Computed values

Task: estimate the HSE06 at r2SCAN's lattice result for the Ti(Mg)–H(i) complex in rock-salt magnesium monoxide (charge +1, C3v symmetry).
Answer: hydrogen–titanium bond distance in the defect center 1.540 Å